[GGA-PBEsol] CoNi5Al2 intermetallic (I4/mmm, no. 139): bulk elastic modulus = 203 GPa
[GGA-PBEsol] LaV2CoIr (Cmcm): bulk elastic modulus = 146 GPa
[PET-MAD-S 1.6 (machine-learned potential)] Si6C3Sn2Ge (Fmm2, no. 42): bulk elastic modulus = 103 GPa
[MACE-MPA-0 (machine-learned potential)] Ta2Hf2Ru intermetallic (I4/mmm, no. 139): bulk elastic modulus = 161 GPa
[GFN1-xTB (tight binding)] Sn2Ge3Si3 (Cm): bulk elastic modulus = 74 GPa
[MEAM (force field)] Co3NiFe4 intermetallic (Im-3m, no. 229): bulk elastic modulus = 211 GPa
[PET-OMat-S (machine-learned potential)] yttrium aluminum boride (YAlB) (Cmcm, no. 63): bulk elastic modulus = 81 GPa
[MACE-MPA-0+D3(BJ) (machine-learned potential)] calcium lanthanum niobium oxide (Ca2LaNbO6) (R-3, no. 148): bulk elastic modulus = 124 GPa
[HSE] In3PSb2 (P3m1): bulk elastic modulus = 50 GPa
[GGA-PBEsol] Y6Zn2Al3In (I4mm): bulk elastic modulus = 68 GPa
[PET-OMAD-S (machine-learned potential)] beryllium oxide (BeO) (P63/m, no. 176): bulk elastic modulus = 169 GPa [measured: BeO (P63mc): bulk modulus = 224 GPa (polycrystal, 293 K)]
[BEEF-vdW] ZrCr2Mn intermetallic (F-43m, no. 216): bulk elastic modulus = 188 GPa
[PET-OMat-S (machine-learned potential)] Ga2B4As3Sb3 (P3m1, no. 156): bulk elastic modulus = 84 GPa
[GGA-PBEsol] TiNiIn5 intermetallic (P4/mmm, no. 123): bulk elastic modulus = 85 GPa
[GGA-PBEsol] SrMgCu2Cd2 intermetallic (P-3m1, no. 164): bulk elastic modulus = 52 GPa
[GGA-PBEsol] La2Co2RhNi intermetallic (C2/m, no. 12): bulk elastic modulus = 123 GPa
[GGA-PBEsol] MgCd2ZnSSe3 (Pm, no. 6): bulk elastic modulus = 54 GPa
[PET-OMat-S (machine-learned potential)] RbLi2BiCl6 (R-3): bulk elastic modulus = 14 GPa
[GGA-PBEsol] MgHg2Be3S6 (Cm): bulk elastic modulus = 74 GPa
[HISS] MnRhCoSi (F-43m): bulk elastic modulus = 173 GPa
[SevenNet-0+D3(BJ) (machine-learned potential)] LuGeTe3 (P-31m): bulk elastic modulus = 30 GPa
[PET-OMat-S+D3(BJ) (machine-learned potential)] PSeBr (R3m): bulk elastic modulus = 24 GPa
[HSE] SrCuSbF (P4/nmm, no. 129): bulk elastic modulus = 55 GPa
[r²SCAN] lanthanum copper tin sulfide (LaCuSnS3) (P21/m, no. 11) (remark: doubtful: it relaxed to a cell whose proportions differ from the given one's by over 8%): bulk elastic modulus = 36 GPa
[GGA-PBEsol] ScLu3Zr2 (P-62m): bulk elastic modulus = 66 GPa
[GGA-PBEsol] TiV4W intermetallic (F-43m, no. 216): bulk elastic modulus = 206 GPa
[PET-OMat-S (machine-learned potential)] Sc4PtAg3 intermetallic (P4/mmm, no. 123): bulk elastic modulus = 87 GPa
[HSE12] YPd7 (Fm-3m): bulk elastic modulus = 147 GPa
[GGA-PBEsol] rubidium mercury selenide (Rb2HgSe) (Fm-3m, no. 225): bulk elastic modulus = 18 GPa
[GGA-PBEsol] potassium lithium antimonide (KLi2Sb) (R-3m, no. 166): bulk elastic modulus = 18 GPa
[GGA-PBEsol] In3Ga2AsBi4 (R3m): bulk elastic modulus = 41 GPa
[PET-MAD-S 1.6 (machine-learned potential)] RhAgCu4 (F-43m): bulk elastic modulus = 148 GPa